Calculated properties

r²SCAN+rVV10 gives Li₃SbSe₄ (Pmn2₁) an enthalpy of formation of -0.9 eV per atom. r²SCAN+rVV10 predicts that GeO₅Sr₃ (P4/ncc) has a mass density of 5.09 g/cm^3, a ΔE vs. competing phases of 5 meV atom⁻¹ and an atomisation energy per atom of 5.54 eV per atom.